| Crystal | Symmetry | Case | observed | Functional | Remark | Result |
|---|---|---|---|---|---|---|
| TiWN | P3m1 | - | - | r²SCAN | - | frequency of the lowest Γ-point optical mode (negative values denote imaginary frequencies) 164.2 cm^-1 |
| MgCdZnTe₃ | P3m1 | - | - | GGA-PBEsol | doubtful | static ε_r 11 |
| PtCu₃ | P6̄m2 | - | PtCu3 (Fm-3m): resistivity = 1.8 μΩ cm (298 K, disordered, phonon part only); PtCu3 (disordered fcc (A1), Fm-3m): resistivity = 1.8 μΩ cm (298 K, phonon part only, residual resistivity subtracted) | GGA-PBEsol | doubtful | phonon-limited basal-plane resistivity at 300 K 2.920 μΩ cm; 300 K lattice-scattering resistivity along c 4.029 μΩ cm; λ 0.157; mean free path of electrons at 300 K 25.97 nm |
| ordered Ge₀.₅Si₀.₅C | P6̄m2 | -1% uniaxial strain along [1-100] | - | DFT-LDA | - | theoretical minimum vertical band gap 1.538 eV |
| ZnSiN2 | R3m | -4.5% biaxial strain in the (0001) plane | - | GGA-PBEsol | - | arithmetic mean of the Voigt and Reuss shear moduli 98.50 GPa; aggregate Young's modulus Y (VRH) 259.7 GPa; c11 413.0 GPa; c12 165.6 GPa; c13 130.1 GPa |
| OsO2 | P42/mnm | at 10 GPa | OsO2 (P42/mnm) at ambient pressure: density = 11.37 g/cm³ (294.55 K, brown form); OsO2 (tetragonal, P42/mnm) at ambient pressure: a = 4.51, c = 3.19 Å | GGA-PBEsol | - | lattice parameter a 4.397 Å; c-axis length 3.165 Å; theoretical density 12.06 g/cm³; avg. NN distance r_NN 1.923 Å; shortest Os nearest-neighbour distance 1.923 Å; longest Os–neighbour distance in the first coordination sphere 1.978 Å |
| W₃Cu | Pm3̄m | - | - | GGA-PBEsol | - | λ 0.451; mean free path of electrons at 300 K 7.409 nm |
| L10 PtZn | P4/mmm | at 2.5 GPa | - | DFT-LDA | without LO-TO splitting | maximum zone-center phonon frequency (no LO-TO splitting) 217 cm^-1 |